Calculated properties

Q: What does r2SCAN give for Fe6Pd (Pmmm)?
A: The total magnetic moment per atom is 2.45 μ_B/atom.

Q: What does r2SCAN give for Zr2SiN4 (I41/amd)?
A: The total magnetic moment per atom is 0.00 μ_B/atom.

Q: What does r2SCAN give for MnTa2Ti (F-43m)?
A: The total magnetic moment per atom is 0.00 μ_B/atom.

Task: estimate the r2SCAN result for CuCa2Se3 (P4/nmm).
Answer: total magnetic moment per atom 0.00 μ_B/atom

Task: estimate the r2SCAN result for Sc3LaO6 (P63/m).
Answer: total magnetic moment per atom 0.00 μ_B/atom

Q: What does r2SCAN give for V2Hf3Mg4N9 (C2/m)?
A: The total magnetic moment per atom is 0.00 μ_B/atom.

Q: What does r2SCAN give for TaTi4 (P-1)?
A: The total magnetic moment per atom is 0.00 μ_B/atom.

Q: What does r2SCAN+rVV10 give for Au3Sc2P4 (Cm)?
A: The total magnetic moment per atom is 0.00 μ_B/atom.